* Th2Ag, (101) film, about 9 Å thick: PBEsol lattice constant a 6.022 Å, lattice constant b 6.022 Å, mean distance to the nearest neighbour 3.038 Å, height between the outermost atoms 7.191 Å
* Pt3CuAl4 (R3), Ag substituting for Cu, 1 in 4: PBEsol lattice constant a 6.863 Å, lattice constant c 8.429 Å, mean distance from the doped site to its 7 nearest neighbours 2.662 Å, change in volume per atom 1.030 %
* SnGe$_2$SeTe$_2$ (Cm, No. 8), phosphorus atom occupying a tellurium lattice site (PTe) (site 1 of 2), 1/8 substitution: r2SCAN lattice constant a 7.765 Å, lattice constant b 4.125 Å, lattice constant c 10.19 Å, mean distance from the doped site to its 6 nearest neighbours 2.861 Å, change in volume per atom -4.207 %
* WO$_3$ (P4/nmm, No. 129), -0.8% biaxial strain in the (001) plane: LDA lattice constant a 5.263 Å [measured: unstrained WO3 (α (tetragonal), P4/nmm): a = 5.25, c = 3.915 Å (phase stable 720 to 900 C)]